r2SCAN+rVV10 gives a gain peak (mostly the umbrella of CH3 bonded to three Ru) in the infrared difference spectrum (after less before, reacting groups only, field normal to the surface, 20 cm-1 line width) of the step AlMe2(OiPr) → AlMe(OiPr)* + Me* on bare ruthenium (0001) substrate (1.0 nm² surface cell) (remark: not checked against measurements; the product may have lower forms) an infrared intensity gained (per cell, as that of one line of the same height) of 14 km/mol. ωB97M-V/SMD//B3LYP-D4 predicts that HF2⁻-mediated Si–O bond scission in the SiO2 model cluster Si(OH)3-OSi(OH)F2 in water (associative pathway, 3 additional explicit waters, etchant concentration 1 mol/L) (remark: this method missed its lab check) has a Gibbs energy of the reactant complex relative to the separated reactants (25 °C) of -4.7 kJ/mol and a Gibbs energy of the intermediate relative to the separated reactants (adduct, 25 °C) of 3.1 kJ/mol. DFT-PBEsol gives B solute diffusion along the fcc-Rh Σ7 (321)/[-111] symmetric tilt GB (remark: the same calculation in r2SCAN missed its lab check) a migration barrier of the interstitial B (along [-111]) of 1.31 eV and a migration barrier of the interstitial B (along [1-45]) of 1.96 eV. DD-PBE0 on HSE06 geometries predicts that a Be–Zr defect pair (BeAl–ZrAl) in wurtzite AlN (P6_3mc) (charge +1, spin 1/2, about C1 symmetry, nucleus: Zr with 5 N at 2.02 to 2.90 Å, part of the defect, 3.79 Å from the atom with the most spin) (remark: the sign means little, as η is near 1) has a quadrupole coupling eQVzz/h of ⁹¹Zr of 17.0 MHz. rev-vdW-DF2 gives adsorbed TiCl4 on the Al-terminated γ-phase TiAl(110) slab with a preadsorbed Ti coverage of 19.0 nm⁻² (supercell area of 1.37 nm²) (remark: the surface itself rearranges; the layer rearranges into a lower form than its reference; an adsorbed state may be short-lived; it may split as it lands) a shortest bond from adsorbate Ti to surface Ti of 2.67 Å, a shortest bond from adsorbate Cl to surface Ti of 2.44 Å and a longest Ti-Cl bond length within the adsorbate of 2.66 Å. PW6B95-D3(BJ)//ωB97X-D3(BJ) predicts that gaseous RuCl3I (remark: a ground state's spin is unsure) has an energy of the triplet relative to the singlet of 20.1 kJ/mol and an energy of the quintet relative to the singlet of 24.9 kJ/mol. RPBE//rev-vdW-DF2 predicts that CH2CCHCCH on (010)-oriented ScSi with a mixed Sc/Si terminating layer (crystal axes chosen so that c < a < b) (remark: the same calculation in rev-vdW-DF2 missed its lab check) has an adsorption energy (negative if bound) of -2.30 eV and a formation energy (against CH4(g) and H2(g)) of 7.34 eV. DFT (r2SCAN) predicts that an O atom (bonded to 3 Ga; 3.04 Å from the defect) at interstitial H (charge -1; as H on metal; nearest metals Ga at 1.6 Å, Ga at 1.8 Å, Ga at 2.8 Å, Ga at 2.8 Å and Ga at 3.0 Å) in amorphous Ga2O3 (remark: not checked against measurements; a learned potential made the glass; usually not the lowest form at this charge; includes a lasting rearrangement of the glass; without the cell's charged background, about 0.2 eV higher per unit of positive charge; with the core hole its sign may differ) has an initial-state O 1s binding-energy shift (relative to its element's mean in the defect-free film) of -0.13 eV and an initial-state O 1s binding-energy shift (relative to the same atom without the defect) of 0.06 eV. r2SCAN+rVV10 predicts that the reaction N-SiHCl2* + NH2 → N-SiCl2* + NH3 (hydrogen abstraction by a radical; following N-H* + SiHCl3 → N-SiHCl2* + HCl; the grafted Si is bonded to one NH of the surface) on β-Si3N4(0001) surface with 6.0 NH2/nm² and 6.0 NH/nm² (cell area 1.50 nm²) (remark: not checked against measurements; no other adsorption site was searched) has an adsorption energy before reaction (negative if bound) of -0.24 eV. HSE06 ΔSCF on r2SCAN geometries predicts that an O atom (neighbours Ga at 1.86 Å (which has 4 O), Ga at 1.91 Å (4 O), In at 2.10 Å (5 O); 1.48 Å from the defect) at an O vacancy (charge +2; the missing O was bonded to 1 In and 2 Ga; nearest metals Ga at 1.9 Å, In at 2.0 Å, Ga at 2.2 Å, In at 2.9 Å and Ga at 3.6 Å) in amorphous oxide with a metal composition of In:Ga:Zn = 2:3:1 (remark: not checked against measurements; a learned potential made the glass; includes a lasting rearrangement of the glass; without the cell's charged background, about 0.2 eV higher per unit of positive charge) has a core-level O 1s binding-energy shift (relative to its element's mean in the defect-free film) of 0.82 eV. DFT (r2SCAN) gives a Ga atom (with a share of the trapped electrons; neighbours O at 1.85, 1.86 and 1.86 Å; nearest metal Ga at 2.41 Å; 3.45 Å from the defect) at interstitial H (charge -1; as a hydroxyl; nearest metals Ga at 2.3 Å, Zn at 2.5 Å, Ga at 2.7 Å, Zn at 2.8 Å and Ga at 2.9 Å) in gallium zinc oxide (amorphous, 2 Ga per 1 Zn) (remark: not checked against measurements; a learned potential made the glass; metals trap two of the electrons; without the cell's charged background, about 0.2 eV higher per unit of positive charge; with the core hole its sign may differ) an initial-state Ga 1s binding-energy shift (relative to its element's mean in the defect-free film) of -0.46 eV and an initial-state Ga 1s binding-energy shift (relative to the same atom without the defect) of -0.45 eV. r2SCAN+rVV10 predicts that AlN in the flat-layer P6_3/mmc-type hexagonal structure (planarity imposed), with Zn on 16.7% and Hf on 16.7% of cation sites (εxx = εyy = +2% referred to the wurtzite phase's (0001) plane, one SQS realization, Al32Zn8Hf8N48) has a mean Bader charge of Al of 2.52 e, a mean Bader charge of Zn of 1.12 e, a mean Bader charge of Hf of 2.33 e and a mean Bader charge of N of -2.25 e. BEEF-vdW on rev-vdW-DF2 geometries predicts that an ordered monolayer of the carboxylic acid C7H5F9O2 (R-COOH → RCOO* + H*, R = 1H,1H,2H,2H-perfluorohexyl, H* on a surface anion) on adsorbate-free rutile-type SnO2(110) (remark: not checked against measurements; sensitive to the slab's thickness; a small difference, which magnifies errors) has a reaction energy per added molecule (on going from 1.86 to 2.33 per nm², negative if favourable) of -2.5 eV and a reaction energy per added molecule (on going from 2.33 to 3.11 per nm², negative if favourable) of -1.5 eV. HSE06 on r2SCAN geometries predicts that an H atom (neighbours In at 1.93 Å (which has 5 O), In at 1.99 Å (5 O); nearest O at 2.63 and 2.69 Å) at an O vacancy holding two H (charge +2; as one H on metal and a hydroxyl; the missing O was bonded to 3 In and 1 Zn; nearest metals In at 2.1 Å, In at 2.2 Å, Zn at 2.7 Å, In at 2.7 Å and Zn at 2.9 Å) in amorphous In-Ga-Zn oxide (In:Ga:Zn = 3:1:1) (remark: such values missed their lab check, which had only other elements; a learned potential made the glass; the sign means little, as η is near 1) has a quadrupole coupling C_Q of ²H of 0.031 MHz and a field-gradient asymmetry η of 0.90. rev-vdW-DF2 gives the band of the bend of OH bonded to Ga and In (one mode per cell) at the reacting site before the step O-H* + SiH3(NiPr2) → O-SiH3* + HNiPr2 on amorphous InGaZnO4 surface carrying 6.9 × 10¹⁴ OH/cm² (1.2 nm² surface cell) (remark: not checked against measurements; one small patch, and a learned potential made the glass) an infrared intensity (per cell, field normal to the surface) of 5.9 km/mol. r2SCAN+rVV10 gives the reaction Zr(NMe2)4 → Zr(NMe2)3* + NMe2* (dissociative adsorption) on bare anatase TiO2(101) (cell area 1.16 nm²) (remark: not checked against measurements) an adsorption energy before reaction (negative if bound) of -3.80 eV, a reaction energy (from the separated reactants to the product) of -3.08 eV and a reaction energy (from the separated reactants to the product, at the best site found) of -3.73 eV.